First-principles data

Task: estimate the r2SCAN+rVV10//rev-vdW-DF2 result for the reaction Ir(acac)(CO)2* → Ir(acac)(CO)* + CO* on Ir(211) precovered with 2.2 B per nm² (1.82 nm² cell, acac: acetylacetonate) (remark: the same calculation in rev-vdW-DF2 missed its lab check on clean surfaces' barriers).
Answer: activation barrier from the adsorbed reactant 0.12 eV and energy of the transition state relative to the gas-phase reactant -3.90 eV

Task: estimate the RPBE//rev-vdW-DF2 result for the reaction SiH3CH3* → CH3* + SiH3* on Si-terminated C54-TiSi2(111) precovered with 4.4 CH3CH(CH3)O per nm² (1.36 nm² cell) (remark: the surface itself rearranges; the layer rearranges into a lower form than its reference; an adsorbed state may be short-lived; the layer has a lower arrangement that the search missed; counts from the reactant's rearranged layer; the top may be too high, as its layer is in a higher form than the reactant's; the search may have missed a lower arrangement of the layer; the reactant is unbound in this method, so this means little).
Answer: activation barrier from the adsorbed reactant 2.52 eV

Task: estimate the r2SCAN+rVV10//rev-vdW-DF2 result for the reaction Ru(CO)4* → Ru(CO)3* + CO* on Al-terminated RuAl(100) precovered with 1.9 CH3CH(CH2)CH3 per nm² (1.07 nm² cell) (remark: the same calculation in rev-vdW-DF2 missed its lab check on clean surfaces' barriers; an adsorbed state may be short-lived; it may split as it lands; the top lies below the separated reactants or products).
Answer: activation barrier from the adsorbed reactant -0.04 eV

Task: estimate the RPBE//rev-vdW-DF2 result for Co(CH2CHCH)(CO)3(a) → Co(CO)3(a) + CH2CHCH(a), CoSi2(110), Co/Si termination (remark: further bonds break past the saddle).
Answer: activation barrier from the adsorbed reactant 0.17 eV

Task: estimate the r2SCAN+rVV10//rev-vdW-DF2 result for breakdown of Ru(PF3)5* into Ru(PF3)4* and PF3* on an Ru(0001) surface carrying a preadsorbed O layer of 5.0 atoms per nm² (1.59 nm² cell) (remark: the same calculation in rev-vdW-DF2 missed its lab check on clean surfaces' barriers; the barrier may be too high, as the path starts above the reactants' lowest state; further bonds break past the saddle).
Answer: activation barrier from the adsorbed reactant 1.44 eV and energy of the transition state relative to the gas-phase reactant 0.46 eV

Task: estimate the rev-vdW-DF2 result for the reaction AlH3(N(CH3)3)* → AlH2(N(CH3)3)* + H* on Mo(110) precovered with 10.7 F per nm² (1.12 nm² cell) (remark: this method missed its lab check on clean surfaces' barriers; the layer rearranges into a higher form than its reference, and a lower one may exist; an adsorbed state may be short-lived; it may split as it lands; the layer has a lower arrangement that the search missed).
Answer: activation barrier from the adsorbed reactant 0.10 eV

Q: What does optB88-vdW//rev-vdW-DF2 give for the reaction PH* → H* + P* on Pt(111) (remark: the same calculation in rev-vdW-DF2 missed its lab check; the saddle is mainly another motion than the bond's breaking)?
A: The activation barrier from the adsorbed reactant is 0.52 eV.

Task: estimate the RPBE//rev-vdW-DF2 result for HI decomposition (HI* → H* + I*) over Cl-modified Rh(111) with 7.0 Cl adatoms per nm² (1.01 nm² cell) (remark: an adsorbed state may be short-lived; the reactant is unbound in this method, so this means little).
Answer: activation barrier from the adsorbed reactant 0.25 eV

Q: What does optB88-vdW//rev-vdW-DF2 give for AlH(CH3)Cl* → AlHCl* + CH3* on the Al/Cu-terminated θ-CuAl2(101) surface (remark: the same calculation in rev-vdW-DF2 missed its lab check)?
A: The activation barrier from the adsorbed reactant is 0.58 eV and the energy of the transition state relative to the gas-phase reactant is -0.88 eV.

Task: estimate the r2SCAN+rVV10//rev-vdW-DF2 result for the reaction PtCl2(CO)2* → PtCl2(CO)* + CO* on Si-terminated PtSi(011) (axes b < a < c) precovered with 17.7 Pt per nm² (1.58 nm² cell) (remark: the same calculation in rev-vdW-DF2 missed its lab check on clean surfaces' barriers; the surface itself rearranges; an adsorbed state may be short-lived).
Answer: activation barrier from the adsorbed reactant 0.00 eV

Task: estimate the RPBE//rev-vdW-DF2 result for loss of N(CH3)2 from adsorbed Al(N(CH3)2)I2, giving AlI2* + N(CH3)2* on Al-terminated D023-ZrAl3(110).
Answer: activation barrier from the adsorbed reactant 0.54 eV and energy of the transition state relative to the gas-phase reactant -0.97 eV

Task: estimate the RPBE//rev-vdW-DF2 result for the reaction SiH2I2* → SiH2I* + I* on Co/Si-terminated CoSi(100) precovered with 1.9 (EtCp) per nm² (1.56 nm² cell) (remark: it may split as it lands; the barrier may be too low, as DFT didn't follow the whole path).
Answer: activation barrier from the adsorbed reactant 0.79 eV

Q: What does r2SCAN+rVV10//rev-vdW-DF2 give for the splitting of Zr(CH3)2* into Zr(CH3)* and CH3* on the silicon-terminated (021) face of ZrSi2 (c the shortest axis, b the longest) (remark: the same calculation in rev-vdW-DF2 missed its lab check; the barrier may be too low, as DFT didn't follow the whole path)?
A: The activation barrier from the adsorbed reactant is 0.29 eV.

Q: What does RPBE//rev-vdW-DF2 give for the reaction MoBr3* → MoBr2* + Br* on Si-terminated Mo5Si3(110)?
A: The activation barrier from the adsorbed reactant is 0.50 eV.

Task: estimate the r2SCAN+rVV10//rev-vdW-DF2 result for surface dissociation of adsorbed H2 to 2 adsorbed H atoms on the aluminum-terminated (100) facet of NiAl (remark: the same calculation in rev-vdW-DF2 missed its lab check).
Answer: activation barrier from the adsorbed reactant 0.22 eV and energy of the transition state relative to the gas-phase reactant 0.20 eV

Task: estimate the RPBE//rev-vdW-DF2 result for the reaction Ni(dmap)2* → Ni(dmap)* + dmap* on Ni/Si-terminated NiSi(111) precovered with 2.6 H per nm² (1.54 nm² cell, dmap: 1-dimethylamino-2-propoxide).
Answer: activation barrier from the adsorbed reactant 0.15 eV and energy of the transition state relative to the gas-phase reactant -1.73 eV

Task: estimate the optB88-vdW//rev-vdW-DF2 result for the surface reaction Ta(CH3O)5(NH2)(a) → Ta(CH3O)5(NH)(a) + H(a) on the N termination of ε-TaN(10-11) (remark: the same calculation in rev-vdW-DF2 missed its lab check).
Answer: activation barrier from the adsorbed reactant 1.27 eV

Task: estimate the r2SCAN+rVV10//rev-vdW-DF2 result for dissociation of adsorbed SiH2Cl2 into adsorbed SiH2Cl and adsorbed Cl on Ni-terminated δ-Ni2Si(100), axes ordered b < a < c, at a PF3 precoverage of 2.9 nm⁻² (1.05 nm² cell) (remark: the same calculation in rev-vdW-DF2 missed its lab check on clean surfaces' barriers; the layer rearranges into a higher form than its reference, and a lower one may exist; it may split as it lands; the barrier may be too low, as DFT didn't follow the whole path).
Answer: activation barrier from the adsorbed reactant 0.58 eV

Q: What does RPBE//rev-vdW-DF2 give for Al(CH3CH(CH2)CH3)F* → Al(CH3CH(CH2)CH3)* + F* on Al-terminated Ni2Al3(10-11)?
A: The activation barrier from the adsorbed reactant is 0.18 eV.

Q: What does rev-vdW-DF2 give for iodine loss from adsorbed SiBr2I (SiBr2I* → SiBr2* + I*) on the Mo/Si-terminated (110) slab of tetragonal MoSi2 (remark: this method missed its lab check; further bonds break past the saddle)?
A: The activation barrier from the adsorbed reactant is 0.15 eV.

Task: estimate the rev-vdW-DF2 result for TiO(CH3CH(CH3)O)* → TiO* + CH3CH(CH3)O* on N/Ti-terminated TiN(100) (remark: this method missed its lab check).
Answer: activation barrier from the adsorbed reactant 1.85 eV

Q: What does r2SCAN+rVV10//rev-vdW-DF2 give for the reaction SiO* → O* + Si* on Si-terminated Mo3Si(110) precovered with 17.7 Si per nm² (1.35 nm² cell) (remark: the same calculation in rev-vdW-DF2 missed its lab check on clean surfaces' barriers; the surface itself rearranges; the barrier may be too high, as the path starts above the reactants' lowest state; the search may have missed a lower arrangement of the layer)?
A: The activation barrier from the adsorbed reactant is 0.97 eV and the reverse activation barrier from the separately adsorbed products is 1.28 eV.